- bare (100) face of TiN, RuO4 adsorbed on a full inhibitor layer of butanoic acid (bound by nPrCOOH → C4H7O2* + ½ H2; 5.6 per nm²), less one molecule per cell,, simulation cell cross-section 1.78 nm²: r2SCAN+rVV10 (remark: not checked against measurements) non-dissociative adsorption energy (negative if bound) -5.36 eV